Calculated properties

Q: What does r²SCAN give for BaSrDy4O8 in Pmc21?
A: The volume per atom is 15.1 A^3/atom.

Task: estimate the r²SCAN result for PmHg2Te in Cmcm.
Answer: ρ(300 K) 57.5 μΩ·cm

Task: estimate the Boltzmann equation in r2SCAN result for CdMg₂O₃ in Cmc2₁ (temperature: 300).
Answer: direction-averaged lattice contribution to the thermal conductivity at 300 K from Boltzmann transport theory at the r2SCAN level 17.21 W/mK, lowest directional κL at 300 K (r2SCAN) 15.31 W/mK, κL,max/κL,min at 300 K (r2SCAN, BTE) 1.31, average frequency-normalised phonon linewidth at 300 K (Boltzmann transport, r2SCAN) 0.89 % and off-diagonal fraction κOD/κL at 300 K (BTE, r2SCAN) 1.43 %

Q: What does HSE06+D3 give for CuSiAsTe in R3m?
A: The mass per unit volume is 5.46 g/cm³.

Task: estimate the r2SCAN+rVV10 result for Er₆LiS₈ in Fm3̄m.
Answer: mass per unit volume 6.69 g/cm³, E_hull (compound itself excluded from the hull) 15 meV/atom and total DOS at the Fermi energy 0.15 per eV per atom

Q: What does r2SCAN+rVV10 give for the (0001) facet of Bi₃TeS₂ in P3̄m1?
A: The work function is 4.32 eV.

Q: What does r2SCAN+U+rVV10 give for Ti₈O₁₃ in R3̄?
A: The magnetic moment per atom is 0.00 Bohr magnetons per atom.

Task: estimate the r²SCAN result for Ruddlesden-Popper ZrBa₂O₄.
Answer: LTC in the direction of easiest heat flow at 300 K from the phonon Boltzmann equation at the r2SCAN level 3.93 W/mK

Q: What does r2SCAN+U give for B-phase vanadium dioxide?
A: The −ΔE_rxn with H2O(s) is 0.05 eV per molecule.

Task: estimate the ensemble Monte Carlo (on r2SCAN's valleys corrected by HSE06) result for zinc-blende magnesium selenide in F4̄3m.
Answer: electron drift velocity reduction from E_peak to 2E_peak 17 %, peak electron drift velocity 1.74 10⁷ cm/s, electric field to reach 90% of the maximum electron drift velocity 71 kV/cm, μe along the field (Monte Carlo) 360 cm²/(V s), electron ⟨E⟩ at 100 kV/cm 0.367 eV and average electron transit velocity for the first 50 nm traveled in a 100 kV/cm field 1.75 10⁷ cm/s

Task: estimate the r2SCAN, of the electrons alone, at long wavelengths result for GeSiS3 in P21/c.
Answer: refractive index (RI) 2.298 and birefringence 0.376

Task: estimate the r²SCAN result for ordered Y₂Se₀.₅S₂.₅ in C2/m.
Answer: modulus of elasticity in shear 26 GPa and elastic modulus (E) 65 GPa